Calculations on L12 TiRh3 with mBEEF yield a density of states within about 0.4 eV of the Fermi level of 0.809 states/eV per atom.
Calculations on B1 C3 Co2 La2 [No. 1] with HLE17 (remark: doubtful: the average over energy may be far from the value at the Fermi level itself, and can even change the other way) yield a density of states within about 0.4 eV of the Fermi level of 0.597 states/eV per atom.